compound, space group, case, method, remark, result
FeSi-type ruthenium monosilicide, -, platinum interstitial, r2SCAN with HSE06 band edges, a lower state may be missing; a charge may not be stable; this method missed its lab check, minimum stable charge state -2 e
alpha-Al2O3, R-3c, "F on O's site next to N on O's site, charge +1, spin 1/2, about C1 symmetry, nucleus: O with 4 Al at 1.87 to 1.97 Å, 2.65 Å from the atom with the most spin", r2SCAN on HSE06 geometries, in a test radical the isotropic part was over 25% off the all-electron value, isotropic ¹⁷O hyperfine constant A_iso -5.65 MHz; ¹⁷O dipolar hyperfine coupling T (A∥ = a_iso + 2T) -4.18 MHz